Computed values

α-Al2O3, Hg_{Al} defect, charge 0, spin 1/2, about C1 symmetry, nucleus: Hg with 6 O at 2.05 to 2.31 Å, part of the defect, 2.2 Å from the atom with the most spin by DD-PBE0 on HSE06 geometries => net spin on the atom (in its Voronoi cell) 0.251 electrons
ordered Hf0.5Zr0.5O2 in Pc, N_{O}–Al_{Zr} pair, polar orthorhombic phase, Hf and Zr in alternate (001) planes, charge +3, spin 1/2, on the O site with 1 Hf and 2 Zr at a mean 2.11 Å, about C1 symmetry, nucleus: Hf with 7 O at 2.10 to 2.25 Å, 3.17 Å from the atom with the most spin by HSE06 => net spin on the atom (in its Voronoi cell) 0.004 electrons, net p spin on the atom (in its PAW sphere) 0.001 electrons, net d spin on the atom (in its PAW sphere) 0.004 electrons
polar orthorhombic HfO2 in Pca2_1, Ta_{Hf}–La_{Hf} pair, charge -1, spin 1/2, about C1 symmetry, nucleus: Hf with 7 O at 2.03 to 2.27 Å, 3.43 Å from the atom with the most spin by DD-PBE0 on HSE06 geometries (remark: the electron may be partly the host's own) => net spin on the atom (in its Voronoi cell) 0.001 electrons
zinc-blende SiGe in F-43m, Pt on Si's site, an ordered alloy, charge +1, spin 1/2, about C3v symmetry, nucleus: Ge with 4 Si at 2.40 to 2.41 Å, 6.12 Å from the atom with the most spin, mean of 3 alike by PBEsol on HSE06 geometries (remark: sensitive to the k-mesh) => net spin on the atom (in its Voronoi cell) 0.015 electrons
tetragonal HfSiO4 in I4_1/amd, Sc_{Hf} defect, charge 0, spin 1/2, about C1 symmetry, nucleus: Hf with 8 O at 2.07 to 2.30 Å, 2.16 Å from the atom with the most spin by r2SCAN on HSE06 geometries (remark: a lower, rearranged state exists) => net spin on the atom (in its Voronoi cell) -0.011 electrons
cubic Y2O3 in Ia-3, Ge on Y's site next to a vacancy of O, charge 0, spin 1/2, on the Y site with 6 O at a mean 2.28 Å, about C1 symmetry, nucleus: Y with 5 O at 2.16 to 2.35 Å, 3.68 Å from the atom with the most spin by DD-PBE0 on HSE06 geometries (remark: this charge is never the stable one) => net spin on the atom (in its Voronoi cell) 0.058 electrons
wurtzite GaN, Sn_{Ga}–Cd_{Ga} pair, charge +1, spin 1/2, about Cs symmetry, nucleus: Sn with 4 N at 2.02 to 2.05 Å, part of the defect, 5.2 Å from the atom with the most spin by HSE06 => net spin on the atom (in its Voronoi cell) 0.001 electrons, net s spin on the atom (in its PAW sphere) -0.001 electrons, net p spin on the atom (in its PAW sphere) 0.001 electrons, net d spin on the atom (in its PAW sphere) 0.002 electrons, net f spin on the atom (in its PAW sphere) 0.001 electrons
diamond-cubic Ge, V_{Ge}–P_{Ge} pair, at the measured lattice, charge 0, spin 1/2, about Cs symmetry, nucleus: P with 3 Ge at 2.38 Å, part of the defect, 3.75 Å from the atom with the most spin by r2SCAN on HSE06 geometries (remark: probably depends on the cell's size; sensitive to the k-mesh) => net spin on the atom (in its Voronoi cell) 0.005 electrons
anatase TiO2 in I4_1/amd, Ni_{Ti} defect, charge +1, spin 1/2, about Cs symmetry, nucleus: Ti with 6 O at 1.87 to 2.39 Å, 2.39 Å from the atom with the most spin by HSE06 (remark: a lower, rearranged state exists) => net spin on the atom (in its Voronoi cell) -0.007 electrons, net p spin on the atom (in its PAW sphere) -0.001 electrons, net d spin on the atom (in its PAW sphere) -0.005 electrons
alpha-quartz SiO2 in P3_221, Os_{Si} defect, charge -1, spin 3/2, about C2 symmetry, nucleus: Si with 4 O at 1.60 to 1.63 Å, 3.01 Å from the atom with the most spin, mean of 2 alike by HSE06 => net spin on the atom (in its Voronoi cell) 0.004 electrons, net s spin on the atom (in its PAW sphere) 0.001 electrons, net p spin on the atom (in its PAW sphere) 0.002 electrons, net d spin on the atom (in its PAW sphere) 0.003 electrons
rutile SnO2 in P4_2/mnm, Os_{Sn} defect, charge +3, spin 1/2, about D2h symmetry, nucleus: Sn with 6 O at 2.05 to 2.12 Å, 5.87 Å from the atom with the most spin, mean of 4 alike by PBEsol on HSE06 geometries => net spin on the atom (in its Voronoi cell) 0.001 electrons
wurtzite AlN in P6_3mc, Hf_{Al}–Ge_{Al} pair, charge -1, spin 1/2, about Cs symmetry, nucleus: Hf with 4 N at 2.00 to 2.23 Å and 1 Ge at 2.59 Å, part of the defect and with the most spin by DD-PBE0 on HSE06 geometries => net spin on the atom (in its Voronoi cell) 0.366 electrons